[PBE+D3(BJ)] Cd3SSe2 (R3), +3% biaxial strain in the (0001) plane, other dimensions held: effective mass of electrons = 0.07 m0
[DFT-PBE] rhombohedral LiGaS2 (R3m): effective mass of electrons = 0.20 m0
[DFT-PBEsol] SnPtS2Se2, freestanding sheet: effective mass of electrons = 0.45 m0
[DFT-PBE] monoclinic ordered Ga0.5In1.5O3 (Cm), biaxial ε∥ = +1.6%, (001) plane: effective mass of electrons = 0.17 m0
[LDA+U] orthorhombic Pb3ZrTi2O9 (Cmmm) (remark: doubtful): effective mass of electrons = 0.74 m0
[revPBE] trigonal Pb3HfZrTiO9 (P3m1), biaxial ε∥ = -1%, (0001) plane: effective mass of electrons = 1.34 m0
[DFT (r2SCAN)] B3 AgBr, biaxial ε∥ = +1%, (001) plane: effective mass of electrons = 0.24 m0 [lab value: unstrained AgBr (Fm-3m): electron mass = 0.29 m_e (weighted average over directions)]
[DFT (r2SCAN)] InGaN2 (P3m1), +3.6% shear strain between [0001] and [1-100]: effective mass of electrons = 0.08 m0
[PW91] AgAuReCl6 (R3) (remark: doubtful): effective mass of electrons = 1.06 m0
[DFT-PBEsol] tetragonal ordered Mo0.5W0.5O3 (P4mm), +2.4% biaxial strain parallel to (110), zero out-of-plane strain (remark: doubtful: the cells may differ in a second way, such as a distortion that only some of them made, so their differences needn't come from the stated change): effective mass of electrons = 0.38 m0
[DFT-PBEsol] orthorhombic ordered Ba0.5Ca0.5TiO3 (Imm2), +2% biaxial strain parallel to (001), zero out-of-plane strain: effective mass of electrons = 1.56 m0
[DFT (r2SCAN)] tetragonal ordered Sc0.5In0.5N (P4/nmm): effective mass of electrons = 0.36 m0